Simulation summary

Task: estimate the r²SCAN with spin–orbit coupling result for hole transport in perovskite holmium scandate.
Answer: Seebeck coefficient S at T = 300 K and doping concentration 1e+18 cm⁻³ 579 μV/K, Seebeck coefficient S at T = 300 K and doping concentration 1e+19 cm⁻³ 382 μV/K, Seebeck coefficient S at T = 300 K and doping concentration 1e+20 cm⁻³ 199 μV/K and Seebeck coefficient S at T = 300 K and doping concentration 1e+21 cm⁻³ 86 μV/K

Task: estimate the r²SCAN with spin–orbit coupling result for conduction-band electrons in Cd1 K2 O7 P2 (space group C2/c, no. 15).
Answer: Seebeck coefficient S at T = 300 K and doping concentration 1e+18 cm⁻³ -409 μV/K, Seebeck coefficient S at T = 300 K and doping concentration 1e+19 cm⁻³ -218 μV/K and Seebeck coefficient S at T = 300 K and doping concentration 1e+20 cm⁻³ -72 μV/K

Task: estimate the r²SCAN with spin–orbit coupling result for conduction-band electrons in δ′-niobium nitride (remark: The undoped crystal's own electrons and holes change the coefficient by 10 μV/K or more up to 10²¹ per cm³ at 300 K, up to 10²¹ at 600 K and up to 10²¹ at 900 K, and the second set's often at heavier doping and lower temperature too. Those values, of which some even have their sign reversed, hang on the overlap, and on giving electrons and holes the same relaxation time. r2SCAN can close a real gap. HSE06 gives these bands no gap).
Answer: Seebeck coefficient S at T = 300 K and doping concentration 1e+18 cm⁻³ 6 μV/K, Seebeck coefficient S at T = 300 K and doping concentration 1e+19 cm⁻³ 6 μV/K, Seebeck coefficient S at T = 300 K and doping concentration 1e+20 cm⁻³ 6 μV/K and Seebeck coefficient S at T = 300 K and doping concentration 1e+21 cm⁻³ 5 μV/K

Q: What does r²SCAN with spin–orbit coupling give for holes in Ta12WO33 (space group C2) (remark: The holes are so heavy that they may hop rather than move in bands, which the calculation assumes)?
A: The Seebeck coefficient S at T = 300 K and doping concentration 1e+18 cm⁻³ is 703 μV/K, the Seebeck coefficient S at T = 300 K and doping concentration 1e+19 cm⁻³ is 504 μV/K, the Seebeck coefficient S at T = 300 K and doping concentration 1e+20 cm⁻³ is 305 μV/K and the Seebeck coefficient S at T = 300 K and doping concentration 1e+21 cm⁻³ is 78 μV/K.

Task: estimate the HSE06 with spin–orbit coupling result for conduction-band electrons in Sr(HSeO3)2 (strontium hydrogen selenite) (space group P-1, no. 2).
Answer: Seebeck coefficient S at T = 300 K and doping concentration 1e+18 cm⁻³ -725 μV/K, Seebeck coefficient S at T = 300 K and doping concentration 1e+19 cm⁻³ -527 μV/K, Seebeck coefficient S at T = 300 K and doping concentration 1e+20 cm⁻³ -330 μV/K and Seebeck coefficient S at T = 300 K and doping concentration 1e+21 cm⁻³ -142 μV/K

Task: estimate the r²SCAN with spin–orbit coupling result for hole transport in Ba1 Na2 O6 Si2 (space group P2_1, no. 4).
Answer: Seebeck coefficient S at T = 300 K and doping concentration 1e+18 cm⁻³ 705 μV/K, Seebeck coefficient S at T = 300 K and doping concentration 1e+19 cm⁻³ 507 μV/K, Seebeck coefficient S at T = 300 K and doping concentration 1e+20 cm⁻³ 309 μV/K and Seebeck coefficient S at T = 300 K and doping concentration 1e+21 cm⁻³ 113 μV/K

Q: What does HSE06 with spin–orbit coupling give for conduction-band electrons in N7 P3 Sr3 (space group P2/c, no. 13)?
A: The Seebeck coefficient S at T = 300 K and doping concentration 1e+18 cm⁻³ is -621 μV/K, the Seebeck coefficient S at T = 300 K and doping concentration 1e+19 cm⁻³ is -425 μV/K, the Seebeck coefficient S at T = 300 K and doping concentration 1e+20 cm⁻³ is -246 μV/K and the Seebeck coefficient S at T = 300 K and doping concentration 1e+21 cm⁻³ is -101 μV/K.

Task: estimate the r²SCAN with spin–orbit coupling result for electrons in ZnS2 (space group Pa-3).
Answer: Seebeck coefficient S at T = 300 K and doping concentration 1e+18 cm⁻³ -599 μV/K, Seebeck coefficient S at T = 300 K and doping concentration 1e+19 cm⁻³ -402 μV/K, Seebeck coefficient S at T = 300 K and doping concentration 1e+20 cm⁻³ -212 μV/K and Seebeck coefficient S at T = 300 K and doping concentration 1e+21 cm⁻³ -74 μV/K

Task: estimate the r²SCAN with spin–orbit coupling result for conduction-band electrons in LiHoGe (lithium holmium germanide) (space group P-62m, no. 189) (remark: The undoped crystal's own electrons and holes change the coefficient by 10 μV/K or more up to 10²⁰ per cm³ at 300 K, up to 10²⁰ at 600 K and up to 10²⁰ at 900 K, and the second set's often at heavier doping and lower temperature too. Those values hang on the overlap, and on giving electrons and holes the same relaxation time. r2SCAN can close a real gap. In the DFT code and without spin-orbit coupling, HSE06 gives these bands no gap).
Answer: Seebeck coefficient S at T = 300 K and doping concentration 1e+18 cm⁻³ -38 μV/K, Seebeck coefficient S at T = 300 K and doping concentration 1e+19 cm⁻³ -41 μV/K, Seebeck coefficient S at T = 300 K and doping concentration 1e+20 cm⁻³ -46 μV/K and Seebeck coefficient S at T = 300 K and doping concentration 1e+21 cm⁻³ -13 μV/K

Task: estimate the r²SCAN with spin–orbit coupling result for electrons in In7GaP8 (space group F-43m).
Answer: Seebeck coefficient S at T = 300 K and doping concentration 1e+18 cm⁻³ -198 μV/K and Seebeck coefficient S at T = 300 K and doping concentration 1e+19 cm⁻³ -66 μV/K

Q: What does HSE06 with spin–orbit coupling give for conduction-band electrons in BaSr2Te3 (barium strontium telluride) (space group P-3m1, no. 164)?
A: The Seebeck coefficient S at T = 300 K and doping concentration 1e+18 cm⁻³ is -481 μV/K, the Seebeck coefficient S at T = 300 K and doping concentration 1e+19 cm⁻³ is -286 μV/K, the Seebeck coefficient S at T = 300 K and doping concentration 1e+20 cm⁻³ is -114 μV/K and the Seebeck coefficient S at T = 300 K and doping concentration 1e+21 cm⁻³ is -28 μV/K.

Q: What does HSE06 with spin–orbit coupling give for conduction-band electrons in CaRh2Ge2 (calcium rhodium germanide) (space group I4/mmm, no. 139)?
A: The Seebeck coefficient S at T = 300 K and doping concentration 1e+18 cm⁻³ is 0 μV/K, the Seebeck coefficient S at T = 300 K and doping concentration 1e+19 cm⁻³ is 0 μV/K, the Seebeck coefficient S at T = 300 K and doping concentration 1e+20 cm⁻³ is 0 μV/K and the Seebeck coefficient S at T = 300 K and doping concentration 1e+21 cm⁻³ is 1 μV/K.

Task: estimate the HSE06 with spin–orbit coupling result for hole transport in MgBeSn2As4 (magnesium beryllium tin arsenide) (space group I-4, no. 82).
Answer: Seebeck coefficient S at T = 300 K and doping concentration 1e+18 cm⁻³ 422 μV/K, Seebeck coefficient S at T = 300 K and doping concentration 1e+19 cm⁻³ 244 μV/K, Seebeck coefficient S at T = 300 K and doping concentration 1e+20 cm⁻³ 107 μV/K and Seebeck coefficient S at T = 300 K and doping concentration 1e+21 cm⁻³ 40 μV/K

Task: estimate the r²SCAN with spin–orbit coupling result for hole transport in Cu2 Hg1 Se2 Si1 Te2 (space group C2, no. 5) (remark: The undoped crystal's own electrons and holes change the coefficient by 10 μV/K or more up to 10¹⁹ per cm³ at 600 K and up to 10²⁰ at 900 K, and the second set's often at heavier doping and lower temperature too. Those values, of which some even have their sign reversed, hang on the gap, and on giving electrons and holes the same relaxation time. r2SCAN usually makes a gap too narrow. HSE06 gives these bands a gap of 0.76 eV).
Answer: Seebeck coefficient S at T = 300 K and doping concentration 1e+18 cm⁻³ 360 μV/K, Seebeck coefficient S at T = 300 K and doping concentration 1e+19 cm⁻³ 193 μV/K, Seebeck coefficient S at T = 300 K and doping concentration 1e+20 cm⁻³ 91 μV/K and Seebeck coefficient S at T = 300 K and doping concentration 1e+21 cm⁻³ 51 μV/K

Q: What does r²SCAN with spin–orbit coupling give for hole transport in Sr2ZnS3 (strontium zinc sulfide) (space group Pnma, no. 62)?
A: The Seebeck coefficient S at T = 300 K and doping concentration 1e+18 cm⁻³ is 567 μV/K, the Seebeck coefficient S at T = 300 K and doping concentration 1e+19 cm⁻³ is 372 μV/K, the Seebeck coefficient S at T = 300 K and doping concentration 1e+20 cm⁻³ is 198 μV/K and the Seebeck coefficient S at T = 300 K and doping concentration 1e+21 cm⁻³ is 45 μV/K.

Task: estimate the r²SCAN with spin–orbit coupling result for conduction-band electrons in MgGeP2 (magnesium germanium phosphide) (space group P-4m2, no. 115) (remark: The undoped crystal's own electrons and holes change the coefficient by 10 μV/K or more up to 10¹⁸ per cm³ at 600 K and up to 10¹⁹ at 900 K, and the second set's often at heavier doping and lower temperature too. Those values hang on the gap, and on giving electrons and holes the same relaxation time. r2SCAN usually makes a gap too narrow. HSE06 gives these bands a gap of 1.01 eV).
Answer: Seebeck coefficient S at T = 300 K and doping concentration 1e+18 cm⁻³ -383 μV/K, Seebeck coefficient S at T = 300 K and doping concentration 1e+19 cm⁻³ -195 μV/K and Seebeck coefficient S at T = 300 K and doping concentration 1e+20 cm⁻³ -63 μV/K

Task: estimate the HSE06 with spin–orbit coupling result for hole transport in Ba1 O6 Pt1 Te1 (space group P312, no. 149) (remark: The holes are so heavy that they may hop rather than move in bands, which the calculation assumes).
Answer: Seebeck coefficient S at T = 300 K and doping concentration 1e+18 cm⁻³ 691 μV/K, Seebeck coefficient S at T = 300 K and doping concentration 1e+19 cm⁻³ 493 μV/K, Seebeck coefficient S at T = 300 K and doping concentration 1e+20 cm⁻³ 299 μV/K and Seebeck coefficient S at T = 300 K and doping concentration 1e+21 cm⁻³ 135 μV/K

Task: estimate the HSE06 with spin–orbit coupling result for conduction-band electrons in Ag2 Hg1 S3 Se1 Sn1 (space group Cm, no. 8).
Answer: Seebeck coefficient S at T = 300 K and doping concentration 1e+18 cm⁻³ -228 μV/K, Seebeck coefficient S at T = 300 K and doping concentration 1e+19 cm⁻³ -81 μV/K and Seebeck coefficient S at T = 300 K and doping concentration 1e+20 cm⁻³ -24 μV/K

Task: estimate the r²SCAN with spin–orbit coupling result for hole transport in orthorhombic Bi2MoO6.
Answer: Seebeck coefficient S at T = 300 K and doping concentration 1e+18 cm⁻³ 629 μV/K, Seebeck coefficient S at T = 300 K and doping concentration 1e+19 cm⁻³ 431 μV/K, Seebeck coefficient S at T = 300 K and doping concentration 1e+20 cm⁻³ 238 μV/K and Seebeck coefficient S at T = 300 K and doping concentration 1e+21 cm⁻³ 92 μV/K

Q: What does r²SCAN with spin–orbit coupling give for hole transport in BaNi2P4 (barium nickel phosphide) (space group Immm, no. 71) (remark: The undoped crystal's own electrons and holes change the coefficient by 10 μV/K or more up to 10²¹ per cm³ at 300 K, up to 10²¹ at 600 K and up to 10²¹ at 900 K, and the second set's often at heavier doping and lower temperature too. Those values hang on the overlap, and on giving electrons and holes the same relaxation time. r2SCAN can close a real gap. HSE06 gives these bands no gap)?
A: The Seebeck coefficient S at T = 300 K and doping concentration 1e+18 cm⁻³ is 6 μV/K, the Seebeck coefficient S at T = 300 K and doping concentration 1e+19 cm⁻³ is 6 μV/K, the Seebeck coefficient S at T = 300 K and doping concentration 1e+20 cm⁻³ is 6 μV/K and the Seebeck coefficient S at T = 300 K and doping concentration 1e+21 cm⁻³ is 6 μV/K.

Task: estimate the r²SCAN with spin–orbit coupling result for conduction-band electrons in Rb6AlSb3 (rubidium aluminum antimonide) (space group P2_1/m, no. 11) (remark: The undoped crystal's own electrons and holes change the coefficient by 10 μV/K or more up to 10¹⁸ per cm³ at 900 K, and the second set's often at heavier doping and lower temperature too. Those values hang on the gap, and on giving electrons and holes the same relaxation time. r2SCAN usually makes a gap too narrow. HSE06 gives these bands a gap of 0.89 eV).
Answer: Seebeck coefficient S at T = 300 K and doping concentration 1e+18 cm⁻³ -318 μV/K, Seebeck coefficient S at T = 300 K and doping concentration 1e+19 cm⁻³ -141 μV/K, Seebeck coefficient S at T = 300 K and doping concentration 1e+20 cm⁻³ -57 μV/K and Seebeck coefficient S at T = 300 K and doping concentration 1e+21 cm⁻³ -21 μV/K

Q: What does r²SCAN with spin–orbit coupling give for conduction-band electrons in BaAu2O4 (barium gold oxide) (space group I4_1/a, no. 88) (remark: The electrons are so heavy that they may hop rather than move in bands, which the calculation assumes)?
A: The Seebeck coefficient S at T = 300 K and doping concentration 1e+18 cm⁻³ is -737 μV/K, the Seebeck coefficient S at T = 300 K and doping concentration 1e+19 cm⁻³ is -539 μV/K, the Seebeck coefficient S at T = 300 K and doping concentration 1e+20 cm⁻³ is -342 μV/K and the Seebeck coefficient S at T = 300 K and doping concentration 1e+21 cm⁻³ is -152 μV/K.

Q: What does r²SCAN+U with spin–orbit coupling give for conduction-band electrons in La4NiO8 (lanthanum nickel oxide) (space group Cmmm, no. 65) (remark: The undoped crystal's own electrons and holes change the coefficient by 10 μV/K or more up to 10¹⁹ per cm³ at 900 K, and the second set's often at heavier doping and lower temperature too. Those values hang on the gap, and on giving electrons and holes the same relaxation time. HSE06 gives these bands a gap of 2.18 eV)?
A: The Seebeck coefficient S at T = 300 K and doping concentration 1e+18 cm⁻³ is -665 μV/K, the Seebeck coefficient S at T = 300 K and doping concentration 1e+19 cm⁻³ is -468 μV/K, the Seebeck coefficient S at T = 300 K and doping concentration 1e+20 cm⁻³ is -278 μV/K and the Seebeck coefficient S at T = 300 K and doping concentration 1e+21 cm⁻³ is -117 μV/K.

Q: What does HSE06 with spin–orbit coupling give for hole transport in rock-salt strontium selenide?
A: The Seebeck coefficient S at T = 300 K and doping concentration 1e+18 cm⁻³ is 495 μV/K, the Seebeck coefficient S at T = 300 K and doping concentration 1e+19 cm⁻³ is 300 μV/K, the Seebeck coefficient S at T = 300 K and doping concentration 1e+20 cm⁻³ is 126 μV/K and the Seebeck coefficient S at T = 300 K and doping concentration 1e+21 cm⁻³ is 37 μV/K.